Calculated properties

Ru2P2SeS [P-1], P-1 order with 57% unlike pairs by HSE06 -> energy measured from that of the P-1 ordering with an unlike-pair fraction of 36% 5.144 meV per atom